low-density a-InGaZnO4 model with ρ = 5.24 g·cm⁻³, O atom (bonded to 2 Ga and 1 Zn; 3.58 Å from the defect) at an O vacancy holding one H (charge +1; as H on metal; the missing O was bonded to 1 In and 2 Zn; nearest metals Zn at 1.8 Å, In at 2.2 Å, Zn at 2.9 Å, Ga at 3.1 Å and Ga at 3.2 Å)
functional: r²SCAN
remark: not checked against measurements; a learned potential made the glass; without the cell's charged background, about 0.2 eV higher per unit of positive charge; with the core hole its sign may differ
initial-state chemical shift of the O 1s binding energy from its mean in the defect-free film: 1.03 eV
initial-state oxygen 1s core-electron binding energy minus that of the same atom without the defect: 0.58 eV